DFT results

A surface Si atom (bonded to 3 N, and to Cl of the adsorbate; 0.4 Å above the adsorbate-free surface's top heavy atom) beside reacted HCl (split into Cl (on Si) and H (on N)) on β-Si<sub>3</sub>N<sub>4</sub> (10-10) surface without adsorbates (surface coverage 0.76 nm⁻²) was studied in PBEsol ΔSCF on r²SCAN+rVV10 geometries (remark: its lab check passed, but had no case like this; other products may be lower), where its BE(Si 2p3/2) relative to E<sub>vac</sub> of the surface prior to adsorption (single-line experimental calibration) equals 107.94 eV and its Si 2p3/2 binding energy shift relative to the substrate peak equals 0.66 eV. Within r²SCAN ΔSCF on r²SCAN+rVV10 geometries, a surface Si atom (bonded to H, O and 2 C, and to B of the adsorbate; 1.5 Å below the adsorbate-free surface's top heavy atom) beside reacted BH3 (turned into CH6B (with CH3 from the slab, on Si)) on trimethylsilylated α-cristobalite SiO<sub>2</sub>(101) (2.4 OSiMe3/nm², 2.4 OH/nm²) (surface coverage 0.61 nm⁻²) (remark: its lab check passed, but had no case like this; one of several forms of this termination; other products may be lower) is found to have a BE(Si 2p3/2) relative to E<sub>vac</sub> of the surface prior to adsorption (single-line experimental calibration) of 106.84 eV, a Si 2p3/2 binding energy shift relative to the substrate peak of -1.01 eV, an initial-state component of the Si 2p3/2 binding energy shift with respect to the substrate line of -0.55 eV and a core-hole screening contribution to the Si 2p3/2 BE shift relative to the substrate signal of -0.46 eV. A surface Si atom (bonded to 2 Si and 4 Ti, and to Si of the adsorbate; 0.1 Å below the adsorbate-free surface's top heavy atom; one of 2 alike) beside reacted SiI4 (split into Si (on Si and Ti) and 4 × I (on Ti)) on clean C54 TiSi<sub>2</sub>(001) surface (surface coverage 0.64 nm⁻²) was studied in r²SCAN ΔSCF on r²SCAN+rVV10 geometries (remark: its lab check passed, but had no case like this; the thin slab distorts; the surface is metastable, as it has a lower form; other products may be lower), where its Si 2p3/2 core-level binding energy (CLBE, Fermi-level reference, aligned to one measured peak) equals 99.08 eV, its Si 2p3/2 binding energy shift relative to the substrate peak equals 0.10 eV, its initial-state component of the Si 2p3/2 binding energy shift with respect to the substrate line equals 0.14 eV and its core-hole screening contribution to the Si 2p3/2 BE shift relative to the substrate signal equals -0.04 eV. A surface Si atom (bonded to 3 Si, and to C of the adsorbate; 1.0 Å below the adsorbate-free surface's top heavy atom) beside intact adsorbed aniline on unpassivated Si(111) surface in the 2×2 adatom–rest-atom structure (surface coverage 0.65 nm⁻²) was studied in r²SCAN ΔSCF on r²SCAN+rVV10 geometries (remark: the real surface's full reconstruction is left out), where its BE(Si 2p3/2) relative to E<sub>vac</sub> of the surface prior to adsorption (single-line experimental calibration) equals 104.24 eV, its Si 2p3/2 binding energy shift relative to the substrate peak equals 0.16 eV, its initial-state component of the Si 2p3/2 binding energy shift with respect to the substrate line equals 0.07 eV and its core-hole screening contribution to the Si 2p3/2 BE shift relative to the substrate signal equals 0.09 eV. Within PBEsol ΔSCF on r²SCAN+rVV10 geometries, a Si atom (in Br3Si; bonded to 3 Br, and to O of the surface) of reacted SiBr4 (split into Br3Si (on O and Zr) and Br (on Zr)) on bare monoclinic ZrO2(-111) (coverage 0.75 per nm²) (remark: its lab check passed, but had no case like this; other products may be lower) is found to have a BE(Si 2p3/2) relative to E<sub>vac</sub> of the surface prior to adsorption (single-line experimental calibration) of 108.31 eV. A surface Si atom (bonded to 4 Ni and Si, and to Ti and I of the adsorbate; level with the adsorbate-free surface's top heavy atom) beside intact adsorbed TiI4 on clean (010)-oriented NiSi surface (Pnma convention, b shorter than a and c) (surface coverage 0.89 nm⁻²) was studied in RPBE ΔSCF on r²SCAN+rVV10 geometries (remark: its lab check passed, but had no case like this; the thin slab distorts; the surface is metastable, as it has a lower form; partly dissociated, with a bond stretched by over 18%; at best metastable, as a reacted form is lower), where its Si 2p3/2 core-level binding energy (CLBE, Fermi-level reference, aligned to one measured peak) equals 99.57 eV and its Si 2p3/2 binding energy shift relative to the substrate peak equals -0.10 eV. A surface Si atom (bonded to 3 Co and 3 Si, and to F of the adsorbate; level with the adsorbate-free surface's top heavy atom; one of 2 alike) beside intact adsorbed TaF5 on Si-terminated bare CoSi<sub>2</sub>(111) surface (outermost trilayer Si-Co-Si) (surface coverage 0.91 nm⁻²) was studied in RPBE ΔSCF on r²SCAN+rVV10 geometries (remark: its lab check passed, but had no case like this; partly dissociated, with a bond stretched by over 18%), where its Si 2p3/2 core-level binding energy (CLBE, Fermi-level reference, aligned to one measured peak) equals 99.95 eV and its Si 2p3/2 binding energy shift relative to the substrate peak equals 0.46 eV. A Si atom (in C6H15O3Si; bonded to 3 O, and to O of the surface) of reacted Si(OEt)4 (split into C6H15O3Si (on Hf and O) and C2H5O (on Hf)) on (001) facet of monoclinic-phase HfO<sub>2</sub>, fluorinated to 7.6 bridging F per nm² (surface coverage 0.95 nm⁻²) was studied in PBEsol ΔSCF on r²SCAN+rVV10 geometries (remark: its lab check passed, but had no case like this; one of several forms of this termination; the surface is metastable, as it has a lower form; other products may be lower), where its BE(Si 2p3/2) relative to E<sub>vac</sub> of the surface prior to adsorption (single-line experimental calibration) equals 108.17 eV. A Si atom (bonded to H and 3 Cl) of intact adsorbed SiHCl3 on clean anatase TiO<sub>2</sub>(101) (surface coverage 0.86 nm⁻²) was studied in HSE06 ΔSCF on r²SCAN+rVV10 geometries (remark: its lab check passed, but had no case like this; at best metastable, as a reacted form is lower), where its BE(Si 2p3/2) relative to E<sub>vac</sub> of the surface prior to adsorption (single-line experimental calibration) equals 109.04 eV. Within HSE06 ΔSCF on r²SCAN+rVV10 geometries, a Si atom (in C4H12NSi; bonded to N and 2 C, and to O of the surface) of reacted SiMe3(NMe2) (split into C4H12NSi (on Al and O) and CH3 (on Al)) on bare a-Al<sub>2</sub>O<sub>3</sub> (surface coverage 0.90 nm⁻²) (remark: its lab check passed, but had no case like this; one small patch, and a learned potential made the glass; other products may be lower) is found to have a BE(Si 2p3/2) relative to E<sub>vac</sub> of the surface prior to adsorption (single-line experimental calibration) of 107.43 eV. A Si atom (in SiH3; bonded to 3 H, and to N of the surface) of reacted SiH4 (split into SiH3 (on N) and H (on Ga)) on clean GaN(10-10) (surface coverage 1.01 nm⁻²) was studied in PBEsol ΔSCF on r²SCAN+rVV10 geometries (remark: its lab check passed, but had no case like this; other products may be lower), where its BE(Si 2p3/2) relative to E<sub>vac</sub> of the surface prior to adsorption (single-line experimental calibration) equals 106.11 eV. A Si atom (bonded to 3 C and N) of intact adsorbed SiMe3(NMe2) on AlN(0001), with three F for every four top Al atoms (coverage 1.00 per nm²) was studied in r²SCAN ΔSCF on r²SCAN+rVV10 geometries (remark: its lab check passed, but had no case like this; the slab has an unscreened polarization field; the slab's own field lowers the top's lines by roughly 0.55 eV against the substrate's; a bond of the surface opens), where its BE(Si 2p3/2) relative to E<sub>vac</sub> of the surface prior to adsorption (single-line experimental calibration) equals 106.84 eV. A surface Si atom (bonded to 3 C, and to O of the adsorbate; 0.5 Å below the adsorbate-free surface's top heavy atom) beside adsorbed atomic O on H-terminated 4H-SiC(000-1) (one H per surface C) (surface coverage 1.02 nm⁻²) was studied in HSE06 ΔSCF on r²SCAN+rVV10 geometries (remark: at best metastable, as a reacted form is lower; a bond of the surface opens), where its BE(Si 2p3/2) relative to E<sub>vac</sub> of the surface prior to adsorption (single-line experimental calibration) equals 103.91 eV and its Si 2p3/2 binding energy shift relative to the substrate peak equals 0.46 eV. A Si atom (in SiH3; bonded to 3 H, and to Ge of the surface) of reacted Si2H6 (split into SiH3 (on Si) and SiH3 (on Ge)) on bare Si<sub>0.5</sub>Ge<sub>0.5</sub>(100) in the p(2×2) buckled-dimer reconstruction (surface coverage 0.82 nm⁻²) was studied in r²SCAN ΔSCF on r²SCAN+rVV10 geometries (remark: its lab check passed, but had no case like this; one random arrangement of the alloy; other products may be lower), where its BE(Si 2p3/2) relative to E<sub>vac</sub> of the surface prior to adsorption (single-line experimental calibration) equals 105.11 eV, its Si 2p3/2 binding energy shift relative to the substrate peak equals 0.90 eV, its initial-state component of the Si 2p3/2 binding energy shift with respect to the substrate line equals -0.27 eV and its core-hole screening contribution to the Si 2p3/2 BE shift relative to the substrate signal equals 1.17 eV. A Si atom (in Cl3Si; bonded to 3 Cl, and to Ti of the surface; one of 2 alike) of the adsorbed product of the step Si2Cl6 → SiCl3* + SiCl3* (SiCl3 = trichlorosilyl) on clean TiN(100) (surface coverage 0.86 nm⁻²) was studied in r²SCAN ΔSCF on r²SCAN+rVV10 geometries (remark: its lab check passed, but had no case like this; the product may have lower forms), where its Si 2p3/2 core-level binding energy (CLBE, Fermi-level reference, aligned to one measured peak) equals 101.96 eV.